Calculated properties

Mo(NH3)* decomposition to Mo(NH2)* + H* over Mo/N-terminated β-Mo2N(001)
functional: RPBE//rev-vdW-DF2
remark: the barrier may be too low, as DFT didn't follow the whole path
activation energy from the adsorbed reactant: 0.79 eV

decomposition of surface-bound SiI3CH3 to surface-bound SiI2CH3 and iodine adatom on Cu(111)
functional: RPBE//rev-vdW-DF2
remark: the reactant is unbound in this method, so this means little
activation energy from the adsorbed reactant: 0.18 eV

surface reaction MoOCl4_ads → MoCl4_ads + O_ads on Mo(321) with 10.8 × 10¹⁴ cm⁻² of preadsorbed H, slab cell with a surface area of 1.11 nm²
functional: RPBE//rev-vdW-DF2
remark: it may split as it lands; the barrier may be too high, as the path starts above the reactants' lowest state; the layer rearranges into a higher form than its reference, and a lower one may exist; further bonds break past the saddle
activation energy from the adsorbed reactant: 0.35 eV

dissociation of adsorbed RuH(PF3)4 into adsorbed RuH(PF3)3 and PF3 on the Al-terminated RuAl(100) surface
functional: RPBE//rev-vdW-DF2
activation energy from the adsorbed reactant: 1.26 eV

bond-breaking step that turns adsorbed CH3N(CH2)CH2CHN(CH3)CH3 into adsorbed CH3N(CH2)CH2CHN(CH2)CH3 plus hydrogen adatom on Co/Si-terminated CoSi(100)
functional: rev-vdW-DF2
remark: this method missed its lab check
activation energy from the adsorbed reactant: 0.79 eV

the reaction Al(C2H5)I* → AlI* + C2H5* on Al-terminated Al3Ta(110)
functional: r²SCAN+rVV10//rev-vdW-DF2
remark: the same calculation in rev-vdW-DF2 missed its lab check; the saddle has no imaginary mode on a rigid slab
activation energy from the adsorbed reactant: 0.90 eV

CH3CH2CH3(ads) → CH3CH2CH2(ads) + H(ads) on Ni-terminated δ-Ni2Si(100) (axes b < a < c)
functional: optB88-vdW//rev-vdW-DF2
remark: the same calculation in rev-vdW-DF2 missed its lab check
activation energy from the adsorbed reactant: 0.92 eV
TS energy vs. gas-phase reactant: 0.34 eV

bond-breaking step that turns adsorbed NHCHCHN into adsorbed NCHCHN plus hydrogen adatom on Al/Ni-terminated NiAl(110)
functional: r²SCAN+rVV10//rev-vdW-DF2
remark: the same calculation in rev-vdW-DF2 missed its lab check
activation energy from the adsorbed reactant: 1.06 eV

C2H6 dissociation (C2H6* → 2 CH3*) on the Si termination of IrSi(011) (b < a < c setting)
functional: RPBE//rev-vdW-DF2
remark: the reactant is unbound in this method, so this means little
activation energy from the adsorbed reactant: 2.11 eV

CH3NC(CH3)(O)NCH3* → Me-amd* + O* on the Ni(111) surface, Me-amd: N,N'-dimethylacetamidinate
functional: RPBE//rev-vdW-DF2
activation energy from the adsorbed reactant: 0.46 eV

the reaction Pt(CH3)(Cp)* → Pt(Cp)* + CH3* on Si-terminated PtSi(011) (axes b < a < c)
functional: rev-vdW-DF2
remark: this method missed its lab check; the surface itself rearranges; the saddle is mainly another motion than the bond's breaking
activation energy from the adsorbed reactant: 0.34 eV

reaction Ta(NH2)* → Ta* + NH2* on N-terminated ε-TaN(10-11)
functional: rev-vdW-DF2
remark: this method missed its lab check
activation energy from the adsorbed reactant: 0.99 eV

dissociation step PF(a) → F(a) + P(a) on CsCl-type RuSi(110) terminated by both Ru and Si
functional: r²SCAN+rVV10//rev-vdW-DF2
remark: the same calculation in rev-vdW-DF2 missed its lab check
activation energy from the adsorbed reactant: 0.55 eV

dissociation of Al(Me-amd)I* into AlI* and Me-amd* on Al/Ir-terminated IrAl(110), Me-amd: N,N'-dimethylacetamidinate
functional: optB88-vdW//rev-vdW-DF2
remark: the same calculation in rev-vdW-DF2 missed its lab check; DFT didn't follow the whole path; the top lies below the separated reactants or products
activation energy from the adsorbed reactant: 0.47 eV

reaction W(cyclo[CCHCHCHCHCH])* → W* + cyclo[CCHCHCHCHCH]* on Si-terminated tetragonal WSi2(112)
functional: rev-vdW-DF2
remark: this method missed its lab check; only an estimate, as no saddle converged
activation energy from the adsorbed reactant: 1.97 eV

the reaction C2H4* → 2 CH2* on Si-terminated TiSi(210) (axes b < c < a)
functional: RPBE//rev-vdW-DF2
activation energy from the adsorbed reactant: 1.23 eV
TS energy vs. gas-phase reactant: 1.23 eV

CH3CO* dissociation into CH3* and CO* on W(110)
functional: r²SCAN+rVV10//rev-vdW-DF2
remark: the same calculation in rev-vdW-DF2 missed its lab check
activation energy from the adsorbed reactant: 1.53 eV

reaction chain-C6* → 2 CCC* on Al-terminated θ-CuAl2(001), chain-C6: a chain of bare carbon atoms
functional: RPBE//rev-vdW-DF2
remark: a much lower path may exist
activation energy from the adsorbed reactant: 1.85 eV

dissociation of adsorbed CH3CCH into adsorbed CH3C and CH on the Al-terminated Al3Ti(110) surface
functional: RPBE//rev-vdW-DF2
activation energy from the adsorbed reactant: 0.92 eV
TS energy vs. gas-phase reactant: -0.16 eV

dissociation of adsorbed SiICH3 into adsorbed CH3 and SiI on the Si-terminated Mo3Si(110) surface
functional: optB88-vdW//rev-vdW-DF2
remark: the same calculation in rev-vdW-DF2 missed its lab check
activation energy from the adsorbed reactant: 1.42 eV

elementary step CHCCHC* → 2CHC* on the Ru(10-15) surface
functional: RPBE//rev-vdW-DF2
activation energy from the adsorbed reactant: 1.14 eV

the reaction CH3NC(CH2)N* → CH2NC(CH2)N* + H* on Si-terminated NiSi2(111)
functional: rev-vdW-DF2
remark: this method missed its lab check
activation energy from the adsorbed reactant: 1.25 eV

decomposition of surface-bound CH3CH2I to surface-bound C2H5 and iodine adatom on Rh(111)
functional: optB88-vdW//rev-vdW-DF2
remark: the same calculation in rev-vdW-DF2 missed its lab check
activation energy from the adsorbed reactant: 0.40 eV
TS energy vs. gas-phase reactant: -0.92 eV

CCHCHC* → CHCHC* + C* on Ir(211)
functional: rev-vdW-DF2
remark: this method missed its lab check; a much lower path may exist
activation energy from the adsorbed reactant: 1.17 eV

reaction SiN(C(CH3)(NCH3))(CH3)* → Me-amd* + Si* on Si-terminated MnP-type RhSi(011) (axes b < a < c), Me-amd: N,N'-dimethylacetamidinate
functional: optB88-vdW//rev-vdW-DF2
remark: the same calculation in rev-vdW-DF2 missed its lab check
activation energy from the adsorbed reactant: 0.84 eV

bond-breaking step that turns adsorbed CH3C(NH)NH2 into adsorbed CH3C(N)NH2 plus hydrogen adatom on Al/Co-terminated CoAl(110)
functional: r²SCAN+rVV10//rev-vdW-DF2
remark: the same calculation in rev-vdW-DF2 missed its lab check; the slab's lower magnetic state isn't used
activation energy from the adsorbed reactant: 0.60 eV
TS energy vs. gas-phase reactant: -1.53 eV

the reaction COOH* → CO2* + H* on Si-terminated C54-TiSi2(111)
functional: rev-vdW-DF2
remark: this method missed its lab check
activation energy from the adsorbed reactant: 0.83 eV

reaction Hf(NH3)CpCl2* → Hf(NH3)CpCl* + Cl* on Hf/N-terminated HfN(100)
functional: rev-vdW-DF2
remark: this method missed its lab check; the program warned about an electronic state
activation energy from the adsorbed reactant: 0.43 eV

dissociation of Ti(CH3CH(CH2)CH3)I3* into TiI3* and CH3CH(CH2)CH3* on Al-terminated γ-TiAl(110)
functional: RPBE//rev-vdW-DF2
activation energy from the adsorbed reactant: 0.27 eV

dissociation of adsorbed SiCl2CH3 into adsorbed CH3 and SiCl2 on the Si-terminated CoSi2(111) surface
functional: rev-vdW-DF2
remark: this method missed its lab check
activation energy from the adsorbed reactant: 0.87 eV

surface dissociation of adsorbed N2 to 2 adsorbed N atoms on the silicon-terminated (10-12) facet of TaSi2
functional: rev-vdW-DF2
remark: this method missed its lab check
activation energy from the adsorbed reactant: 0.95 eV
TS energy vs. gas-phase reactant: 0.55 eV

splitting off of C from adsorbed CHCHCHC, leaving adsorbed CHCHCH, on Si-terminated tetragonal MoSi2(112)
functional: rev-vdW-DF2
remark: this method missed its lab check
activation energy from the adsorbed reactant: 1.88 eV